Computed values

crystal & space group & system & functional & remark & result & observed \\
\hline
scheelite-type calcium molybdenum oxide & I41/a & +2% uniaxial strain along [001], other dimensions held & r²SCAN & - & energy relative to the unstrained cell 2.028 meV/atom; uniaxial stress, positive in tension 2.440 GPa & - \\
BeCdZn2S4 & R3m & - & r²SCAN & - & lattice constant a 3.788 Å; lattice constant c 37.86 Å; density 4.029 g/cm³; mean distance to the nearest neighbour 2.272 Å & - \\
O6RuTaV & P42nm & - & AM05 & - & net magnetic moment 0.0 μB/atom & - \\
rock-salt sodium hydride & - & - & LDA & - & Poisson's ratio (Hill average) 0.174; longitudinal speed of sound in a polycrystal 6.154 km/s; transverse speed of sound in a polycrystal 3.865 km/s; elastic Debye temperature 540.2 K & - \\
strontia & P63/mmc & - & r²SCAN & - & density 5.056 g/cm³; mean distance to the nearest neighbour 2.575 Å; lattice constant a 3.555 Å; lattice constant c 6.219 Å; mean distance from the Sr site to its 6 nearest neighbours 2.575 Å & SrO (rock salt, Fm-3m): density 4.99 g/cm³ (300 K, X-ray density) \\
Cu2GaPSe4 & I-42m & on the lattice of Cu2GaAsSe4 & r²SCAN & without LO-TO splitting & highest zone-center phonon frequency 239 cm-1 & - \\
Ga5N2P2Sb & R3m & - & optB88-vdW & doubtful & density of states within about 0.2 eV of the Fermi level 0.171 states/eV per atom & - \\
Ag4AuSn & C2 & -3.6% uniaxial strain along [001] & r²SCAN & - & lattice constant a 8.861 Å; lattice constant b 5.174 Å; lattice constant c 5.451 Å; density 11.40 g/cm³; mean distance to the nearest neighbour 2.863 Å; shortest distance from Ag to its first shell of neighbours 2.861 Å & - \\